[r2SCAN with HSE06 band edges] Si(001) with a NiP overlayer (remark: this method failed its lab check): n-type barrier height = 0.55 eV, p-type barrier height = 0.57 eV
[r2SCAN with HSE06 band edges] 3C-SiC(110) with an AuZn overlayer (remark: this method failed its lab check): n-type barrier height = 0.81 eV, p-type barrier height = 1.41 eV
[r2SCAN with HSE06 band edges] β-Ga₂O₃(100) with a RuAl overlayer (remark: this method failed its lab check): n-type barrier height = 0.76 eV, p-type barrier height = 3.42 eV
[r2SCAN with HSE06 band edges] Os on 3C-SiC(001) (remark: this method failed its lab check): n-type barrier height = 0.61 eV, p-type barrier height = 1.61 eV
[r2SCAN+rVV10 with HSE06 band edges] monolayer PdSe2 on HfSiS (remark: this method failed a lab check: a barrier's change between two contacts, against spectra): n-type barrier height = 0.996 eV, p-type barrier height = 1.249 eV
[r2SCAN with HSE06 band edges] GaN(101̄0) with a Re₃B overlayer (remark: this method failed its lab check): n-type barrier height = 0.91 eV, p-type barrier height = 2.24 eV
[r2SCAN with HSE06 band edges] InGaP₂(110) with a CuAl overlayer (remark: this method failed its lab check): n-type barrier height = 0.82 eV, p-type barrier height = 0.91 eV
[r2SCAN+rVV10 with HSE06 band edges] 1L PdSe₂/Ti₃C₂Cl₂ (remark: this method failed a lab check: a barrier's change between two contacts, against spectra): n-type barrier height = 0.909 eV, p-type barrier height = 1.336 eV
[r2SCAN+rVV10 with HSE06 band edges] Fm-3m Ag(110) on I-42d MgGeAs2(110) (remark: this method failed a lab check: a barrier's change between two metals on one substrate): n-type barrier height = 0.94 eV, p-type barrier height = 0.57 eV
[r2SCAN with HSE06 band edges] AlGaN₂(0001) with a RhAs overlayer (remark: this method failed its lab check): n-type barrier height = 2.05 eV, p-type barrier height = 2.13 eV
[r2SCAN+rVV10 with HSE06 band edges] TaN(101̄0) (P6̄m2) deposited on In₂O₃(110) (Ia3̄) (remark: this method failed a lab check: a barrier's change between two metals on one substrate): n-type barrier height = -0.49 eV, p-type barrier height = 3.10 eV
[r2SCAN+rVV10 with HSE06 band edges] PtAl(100) (P2₁3) deposited on MgO(100) (Fm3̄m) (remark: this method failed a lab check: a barrier's change between two metals on one substrate): n-type barrier height = 3.21 eV, p-type barrier height = 3.48 eV
[r2SCAN with HSE06 band edges] Si(110) with an YIn₃ overlayer (remark: this method failed its lab check): n-type barrier height = 0.52 eV, p-type barrier height = 0.60 eV
[r2SCAN+rVV10 with HSE06 band edges] SnO₂(100) (rutile structure)/Cu(001) interface: n-type barrier height = -0.61 eV [experiment: Cu on SnO2: Schottky barrier for electrons = 0.47 eV (298 K, photoresponse)]
[r2SCAN+rVV10 with HSE06 band edges] Tb(101̄1) (P6₃/mmc) deposited on Ca₃SiO(001) (Pnma) (remark: this method failed a lab check: a barrier's change between two metals on one substrate; 4f levels left out): n-type barrier height = 0.50 eV, p-type barrier height = 0.05 eV
[r2SCAN with HSE06 band edges] Si(001) with a ZrSi overlayer, with As segregated at the interface (remark: this method failed its lab check): n-type barrier height = 0.46 eV, p-type barrier height = 0.66 eV
[r2SCAN+rVV10 with HSE06 band edges] YPd₃(100) (Pm3̄m) deposited on CaS(100) (Fm3̄m) (remark: this method failed a lab check: a barrier's change between two metals on one substrate): n-type barrier height = 0.90 eV, p-type barrier height = 2.50 eV
[r2SCAN+rVV10 with HSE06 band edges] Al₂O₃(100) (β-gallia structure)/Ru(0001) interface: n-type barrier height = 2.67 eV
[r2SCAN+rVV10 with HSE06 band edges] Ccce AuSn4(010) on I4/mmm Ba2ZrO4(001) (remark: this method failed a lab check: a barrier's change between two metals on one substrate): n-type barrier height = 1.75 eV, p-type barrier height = 2.86 eV
[r2SCAN+rVV10 with HSE06 band edges] KBr(110) (rock salt structure)/Ni(001) interface: n-type barrier height = 1.84 eV
[r2SCAN+rVV10 with HSE06 band edges] monolayer WSe2 on IrO2(110) (remark: this method failed a lab check: a barrier's change between two contacts, against spectra): n-type barrier height = 1.79 eV, p-type barrier height = -0.04 eV
[r2SCAN+rVV10 with HSE06 band edges] P63/mmc V2AlC(0001) on R3m GeTe(11-20) (remark: this method failed a lab check: a barrier's change between two metals on one substrate): n-type barrier height = 0.41 eV
[r2SCAN+rVV10 with HSE06 band edges] P3112 V6C5(0001) on P42/nmc ZrO2(001) (remark: this method failed a lab check: a barrier's change between two metals on one substrate): n-type barrier height = 1.04 eV, p-type barrier height = 4.65 eV
[r2SCAN+rVV10 with HSE06 band edges] MgAg(100) (Pm3̄m) deposited on CaS(100) (Fm3̄m) (remark: this method failed a lab check: a barrier's change between two metals on one substrate): n-type barrier height = 0.97 eV, p-type barrier height = 2.42 eV